{"formula": "PdPb2", "sg": "I4/mcm", "case": "(100) surface, 10.3 Å film", "xc": "DFT-HSE06", "work function [eV]": 3.94}
{"formula": "CoY3Te", "sg": "P21/m, No. 11", "case": "(010) surface plane, 3.9 Å slab", "xc": "HISS+SOC", "work function [eV]": 2.63}
{"formula": "NiCrP", "sg": "Pnma, No. 62", "case": "(001) surface plane, 6.7 Å slab", "xc": "optPBE-vdW", "remark": "not the ground state", "work function [eV]": 4.55}
{"formula": "Zn3NiPt", "sg": "C2/c, No. 15", "case": "(001) surface plane, 8.6 Å slab", "xc": "DFT (LDA)", "work function [eV]": 5.09}